DFT results

r2SCAN+rVV10 gives the reaction P=O + H2 → P(H)-OH of one molecule with one P=O bond in PSG with a 1:8 P:Si atomic ratio (modeled as Si₃₂P₄O₇₄) (at one 1.45 Å bond picked for a low product, with the attacked P bonded to 4 O, and the double bond's O to 1 P) (remark: the glass is a bond-switching model) a zero-point correction ΔE_ZPE for the intact molecule adjacent to the bond before reaction (vs. isolated molecule and pristine glass) of 0.07 eV and a zero-point contribution to the energy of reaction (referenced to the isolated molecule and pristine glass) of 0.30 eV.
r2SCAN+rVV10 gives the reaction Ge-Se + H2 → Ge-H + H-Se of one molecule with one Ge-Se bond in amorphous GeSe network (at one 2.48 Å bond picked for a low transition state, with the attacked Ge bonded to 2 Se and 2 Ge, and the leaving Se to 2 Ge at an angle of 86° to the bond) (remark: a learned potential made the glass) a zero-point correction ΔE_ZPE for the intact molecule adjacent to the bond before reaction (vs. isolated molecule and pristine glass) of 0.09 eV and a ΔE_ZPE at the TS (vs. free gas + empty glass) of 0.08 eV.
r2SCAN+rVV10 gives the reaction W-O + H2 → W-H + H-O of one molecule with one W-O bond in amorphous WO₃ network (at one 2.02 Å bond picked as typical, with the attacked W bonded to 5 O, and the leaving O to 2 W at an angle of 170° to the bond) (remark: a learned potential made the glass; its cells are open ones, with large voids) a zero-point correction ΔE_ZPE for the intact molecule adjacent to the bond before reaction (vs. isolated molecule and pristine glass) of 0.04 eV.
r2SCAN+rVV10 predicts that the reaction Zn-O + CH3OH → Zn-OCH3 + H-O of one molecule with one Zn-O bond in amorphous Zn₂SiO₄ network (at one 2.01 Å bond picked as typical, with the attacked Zn bonded to 4 O, and the leaving O to 1 Si and 3 Zn at angles of 95°, 123° and 135° to the bond) (remark: a learned potential made the glass; other bonds change too; includes a lasting rearrangement of the glass) has a zero-point correction ΔE_ZPE for the intact molecule adjacent to the bond before reaction (vs. isolated molecule and pristine glass) of 0.12 eV, a ΔE_ZPE at the TS (vs. free gas + empty glass) of -0.01 eV and a zero-point contribution to the energy of reaction (referenced to the isolated molecule and pristine glass) of 0.10 eV.